C4 N4 Pt1 Sr1 (I41/a)
functional: DFT-r2SCAN
mass density: 3.86 g/cm^3
decomposition energy ΔE_d (compound minus competing phases): 159 meV atom⁻¹
cohesive energy (E_coh): 5.95 eV atom⁻¹

Na2Se (sodium selenide) (P-62m)
functional: r2SCAN+rVV10
E_f: -1.23 eV atom⁻¹
experiment: Na2Se (Fm-3m): formation enthalpy = -341.4 kJ/mol (298 K)